Calculated properties

Q: What does r2SCAN-D4/SMD//B3LYP-D4 with no outer waters and a literature proton hydration energy give for the aqueous half-reaction [Mn(OH)3(H2O)3] + e⁻ ⇌ [Mn(OH)3(H2O)]⁻ + 2 H2O (remark: the same calculation in ωB97M-V/SMD missed its lab check; the method's mean absolute error on like measurements is 0.26 V)?
A: The standard redox potential (vs. SHE) is -0.74 V.

Q: What does RPBE//r2SCAN+rVV10 give for the removal of one surface atom as Al(g) on initially clean Al(111) after adsorption of 3.6 S atoms per nm² (surface unit cell of 0.83 nm²) (remark: not checked against measurements; an upper bound)?
A: The E$_{removal}$ (easiest site found, any ligands from the surface) is 3.82 eV.